Simulation summary

BaPt₄CdB₂ [I4̄2m] by DFT-r2SCAN => mean atomic volume 20.5 A^3/atom
La₃Ga₂CrO₉ [C2] by r²SCAN+U => mean atomic volume 11.8 A^3/atom